DFT results

crystal	case	theory	remark	result
gas-phase dissociative ionization e⁻ + SnH3(vinyl) → SnH2(vinyl)⁺ + H + 2 e⁻	-	CCSD(T)//ωB97X-D3(BJ)	not checked against measurements	thermodynamic energy threshold E_thr at 0 K 10.23 eV
amorphous InGaZnO₄ with a low mass density of 4.75 g cm⁻³	Ga atom (bonded to 4 O; 3.96 Å from the defect) at an O vacancy holding one H (charge -1; as H on metal; the missing O was bonded to 1 In and 2 Ga; nearest metals Ga at 1.6 Å, Ga at 1.8 Å, In at 2.3 Å, Zn at 3.2 Å and Zn at 3.2 Å)	DFT-r2SCAN	not checked against measurements; a learned potential made the glass; metals trap two of the electrons, and in HSE06 such forms are almost never as stable as charge +1; without the cell's charged background, about 0.2 eV higher per unit of positive charge; with the core hole its sign may differ	initial-state contribution to the Ga 1s binding energy shift from the average over Ga atoms in the defect-free film -0.12 eV; initial-state chemical shift of the Ga 1s XPS binding energy from the same atom's defect-free value 0.01 eV